Crystal	Space group	Case	Functional	Remark	Result
InGa2AlO6	Cm	+0.8% biaxial strain in the (001) plane	PBE	doubtful	hole mass (harmonic mean over directions) 1.845 m_e
ZnCd2Se2Te	P3m1, No. 156	-	LDA	doubtful: the gap is so narrow that the bands may be inverted	mean electron effective mass 0.03 m_e